Computed values

compound & symmetry & system & method & DOS within ~0.4 eV of E$_{F}$ [states/eV per atom] \\
\hline
WTaS$_{3}$Te & P1, #1 & neutral W on the Ta site (6-fold site), 24-atom cell & r2SCAN+rVV10 & 0.353 \\